Q: What does r²SCAN+rVV10 give for one Kr atom in a-SiO2 (normal density, bond-switching model) (TS geometry at one supercell's bottleneck, ringed by 10 Si and 10 O atoms and centred 2.59 Å from the nearest atom of the empty host, with a closest Kr–O contact of 2.85 Å) (remark: the glass is a bond-switching model)?
A: The largest harmonic wavenumber of the guest species with the host immobilized is 150 cm⁻¹ and the 2nd highest harmonic frequency from the guest-only partial Hessian is 100 cm⁻¹.

Q: What does LAK + Boltzmann transport with a constant mean free path give for La2Ru3Ge5 (Ibam) (r2SCAN-relaxed structure, c < a < b) (remark: not checked against measurements)?
A: The transverse Lorentz-force magnetoresistance Δρ/ρ (mean over three axes, B × MFP = 100 T nm) is 6.5 %, the transverse Lorentz-force magnetoresistance Δρ/ρ (mean over three axes, B × MFP = 1000 T nm) is 160 %, the orbital magnetoresistance with field parallel to current (average of three axes, B times mean free path = 100 T nm) is 2.9 % and the orbital magnetoresistance with field parallel to current (average of three axes, B times mean free path = 1000 T nm) is 30 %.

Task: estimate the B2GP-PLYP-D3(BJ)//ωB97X-D3(BJ) result for gaseous MoCp2(OMe)2 (name: bis(cyclopentadienyl)dimethoxomolybdenum) (remark: not checked against measurements; a ground state's spin is unsure).
Answer: adiabatic electron affinity EA_ad (anion undergoes rearrangement) 0.38 eV and vertical photodetachment energy of the anion in its rearranged form 1.77 eV

Q: What does RPBE on r²SCAN geometries give for Al on Nb's site at the top of the slip by 1/2[1-11] on (110) in Nb (Im-3m) (remark: not checked against measurements)?
A: The ΔE_seg (site adjacent to the fault plane, nearest position, negative = segregation favored) is -0.018 eV.

Task: estimate the r²SCAN+rVV10 result for the reaction O-H* + HfCp(NMe2)3 → O-Hf(C5H5)(NMe2)2* + HNMe2 (HfCp(NMe2)3 = (cyclopentadienyl)tris(dimethylamido)hafnium) at a full inhibitor layer of methanesulfonic acid (bound by MeSO3H + OH* → CH3SO3* + H2O; 4.2 per nm²), less one molecule per cell, on a-HfO2 (6.7 OH/nm²) (cell footprint 1.19 nm²) (remark: a spectator ligand has slipped on or left its metal; an unconfirmed saddle; one patch of a glass that a learned potential made; the reference layer relaxed to a lower form).
Answer: Bader charge of the reacting H atom at the transition state 0.46 e, Bader charge of the reacting Hf atom at the transition state 2.50 e and Bader charge of the reacting N atom at the transition state -1.16 e

Task: estimate the ωB97M-V//r²SCAN+rVV10 result for the reaction Sn* + NbF5(g) → [1 Nb in Sn's place, with 1 F adsorbed]* + SnF4(g) at a top Sn atom (originally bonded to 5 O) on pristine rutile SnO2(110) (simulation cell with a 1.29 nm² cross-section parallel to the surface) (remark: not checked against measurements; sensitive to the slab's thickness).
Answer: ΔE of the conversion reaction 0.55 eV

Task: estimate the HSE06 on r²SCAN+rVV10 geometries result for Al:ZrO2 in the antipolar Pbca phase, 6.25 cation% Al, with compensating V_O on 1.56% of O sites (in-plane lattice fixed to the polar phase's (111) plane at +2% biaxial strain, most stable orientation of this phase, one Zr30Al2O63 special quasirandom structure) (remark: not checked against measurements).
Answer: theoretical band-gap energy (counting any defect levels) 5.2 eV

Q: What does RPBE//rev-vdW-DF2 give for CCHCHCHCHO adsorbed on Ni(111) (remark: the same calculation in rev-vdW-DF2 missed its lab check)?
A: The formation energy (gas-phase references: CH4, H2O, H2) is 7.81 eV.

Task: estimate the r²SCAN result for a Ga atom (bonded to 4 O; 3.28 Å from the defect) at an O vacancy holding one H (charge +1; as H on metal; the missing O was bonded to 2 In and 1 Ga; nearest metals Ga at 1.8 Å, In at 2.3 Å, In at 2.7 Å, Zn at 3.2 Å and In at 3.5 Å) in amorphous InGaZnO4 of low density (4.75 g/cm³) (remark: such values missed their lab check; a learned potential made the glass; the sign means little, as η is near 1).
Answer: C_Q(⁷¹Ga) -20.4 MHz and η_Q 0.95

Q: What does HSE give for P on Ge's site next to interstitial O in zinc-blende SiGe (F-43m) (an ordered alloy, in its lowest form at each charge) (remark: a charge isn't stable at this strain; not checked against measurements)?
A: The E_v-referenced +1/-1 charge-state transition energy at +2% biaxial strain in the (001) plane, most favourable orientation is 0.821 eV.

Task: estimate the HSE06 (partly with r²SCAN force constants) + T-matrix and Boltzmann transport result for Fe_B in c-BN (q = +1, no scattering by free electrons or holes) (remark: the same calculation in r2SCAN missed its lab check on dopants that give free carriers; the defect's scattering is probably a little low; from a small supercell, whose images affect the defect strongly).
Answer: k_L (300 K, defect conc. 1e17 cm⁻³) 901 W/m-K, lattice thermal conductivity (LTC) with 1 × 10^18 defects/cm^3 at T = 300 K 868 W/m-K, phonon thermal conductivity at 300 K and a defect density of 1 × 10¹⁹ cm⁻³ 719 W/m-K, κ_latt(300 K) at a defect concentration of 1×10²⁰ cm⁻³ 397 W/m-K and phonon thermal conductivity at 300 K and a defect density of 1 × 10²¹ cm⁻³ 135 W/m-K

Task: estimate the rev-vdW-DF2//PBE0-D3(BJ) result for the gas-phase reaction Al(hfac)(CH3)2 → Al(hfac)(CH2) + CH4 (hfac: hexafluoroacetylacetonate) (remark: not checked against measurements; a ground state's spin is unsure).
Answer: reaction enthalpy Δ_rH at T = 298 K 228.9 kJ mol⁻¹